Within DFT (PBEsol), the (001) facet of Ca-Mg-Ag compound CaMg₄Ag₂ (space group P4₂/mnm, no. 136) (9.1-Å-thick slab) (remark: doubtful) is found to have a D(E) averaged from about 0.2 eV below to about 0.2 eV above EF of 0.373 states/eV per atom.
Within HISS, the (101) facet of Y-Rh-Zn compound YRh₂Zn₂ (space group P4/mbm, no. 127) (11.2-Å-thick slab) is found to have a D(E) averaged from about 0.2 eV below to about 0.2 eV above EF of 0.285 states/eV per atom.
The (001) facet of Au-Ag compound AuAg (space group Pmma, no. 51) (15.0-Å-thick slab) was studied in DFT-LDA (remark: doubtful), where its D(E) averaged from about 0.2 eV below to about 0.2 eV above EF equals 0.291 states/eV per atom.
The (110) facet of Cr-Mn-Ni compound CrMn₂Ni (space group P4/mmm, no. 123) (8.2-Å-thick slab) was studied in r2SCAN meta-GGA (remark: doubtful), where its D(E) averaged from about 0.2 eV below to about 0.2 eV above EF equals 0.383 states/eV per atom, its spin polarization near EF equals 2.07 % and its largest local spin magnetic moment μ_spin equals 3.595 Bohr magnetons.